Li–O in 10 nm of Al4Ga14In18N36; HSE06 configuration-coordinate curves; activation energy for electron capture 0.0638 eV
Sr in 4 nm of Ga22In14N36; HSE06 configuration-coordinate curves, with band edges from PBE+U shifted to HSE06; activation energy for electron capture 0.213 eV
Ba paired with O in Ga₁₇In₁₉N₃₆ of 20 nm thickness; HSE06 configuration-coordinate curves; activation energy for electron capture 0.0853 eV
Ca impurity in a 10 nm Ga₂₈In₈N₃₆ layer; HSE06 configuration-coordinate curves, with band edges from PBE+U shifted to HSE06; activation energy for electron capture 0.799 eV
Ca paired with P in Al₂Ga₁₈In₁₆N₃₆ of 8 nm thickness; HSE06 configuration-coordinate curves, with band edges from PBE+U shifted to HSE06; activation energy for electron capture 0.221 eV